Computed values

Sn<sub>2</sub>MnKCl<sub>8</sub> [P-1] | r²SCAN+U+rVV10 | hole eff. mass (21° from [11−1]) 0.96 m0 | effective mass of holes at 22° to the ac-plane normal 1.5 m0 | effective hole mass along a direction 12° from the a axis 5.1 m0
Mg<sub>3</sub>K<sub>2</sub>CsH<sub>9</sub> [R-3m] | r2SCAN meta-GGA | hole effective mass in the ab plane 1.2 m0 | hole eff. mass (c direction) 0.82 m0
LuSc3(BO3)4 [P-1] | r2SCAN meta-GGA | hole eff. mass (8° from [011]) 1.7 m0 | m<sub>h</sub>* (8° from a*) 2.3 m0 | hole eff. mass (13° from [01−1]) 3.5 m0
ScCuSrS<sub>3</sub> [P2<sub>1</sub>/m] | r2SCAN meta-GGA | b-axis hole mass m<sub>h</sub>,b 0.47 m0 | hole eff. mass (9° from [101]) 4.5 m0 | hole eff. mass (5° from [10−1]) 30 m0
WSr<sub>2</sub>O<sub>5</sub> [Cmcm] | r2SCAN meta-GGA | effective mass of holes in the a direction 3.0 m0 | hole eff. mass (c direction) 22 m0
Ta<sub>3</sub>K<sub>3</sub>Si<sub>2</sub>O<sub>13</sub> [P-62m] | r2SCAN meta-GGA | hole effective mass in the ab plane 16 m0 | hole eff. mass (c direction) 2.7 m0
magnesium metavanadate (MgV<sub>2</sub>O<sub>6</sub>) [P2<sub>1</sub>] | r2SCAN meta-GGA | effective mass of holes in the a direction 1.1 m0 | b-axis hole mass m<sub>h</sub>,b 2.9 m0
C<sub>12</sub>H<sub>8</sub>AgF<sub>6</sub>N<sub>6</sub>P [P-1] | r²SCAN+rVV10 | b-axis hole mass m<sub>h</sub>,b 0.55 m0
Cr<sub>2</sub>O<sub>2</sub>BrF [Pmm2] | r²SCAN+U+rVV10 | b-axis hole mass m<sub>h</sub>,b 0.51 m0 | effective mass of holes in the a direction 6.3 m0
AgAuF4 [I4/mcm] | r2SCAN meta-GGA | hole effective mass in the ab plane 3.8 m0 | hole eff. mass (c direction) 5.3 m0
cerium oxyselenide (Ce<sub>2</sub>O<sub>2</sub>Se) [P-3m1] | r2SCAN meta-GGA | hole effective mass in the ab plane 26 m0
InYSrCl<sub>6</sub> [P-31c] | r²SCAN+rVV10 | hole effective mass in the ab plane 1.1 m0 | hole eff. mass (c direction) 1.0 m0
rhenium nitride tetrachloride (ReNCl<sub>4</sub>) [I4] | r²SCAN+rVV10 | hole effective mass in the ab plane 1.6 m0 | hole eff. mass (c direction) 4.3 m0
ZnTeF<sub>6</sub> [R-3] | r2SCAN meta-GGA | hole effective mass in the ab plane 1.7 m0 | hole eff. mass (c direction) 1.3 m0
NaLi5Br6 [C2/m] | r2SCAN meta-GGA | hole eff. mass (9° from [101]) 1.6 m0 | hole eff. mass (9° from [10−1]) 1.7 m0 | b-axis hole mass m<sub>h</sub>,b 1.8 m0
AlRb<sub>3</sub>Se<sub>3</sub> [C2/m] | r²SCAN+rVV10 | b-axis hole mass m<sub>h</sub>,b 2.7 m0 | m<sub>h</sub>* (2° from a*) 3.9 m0 | hole effective mass at 2° from the c axis 7.7 m0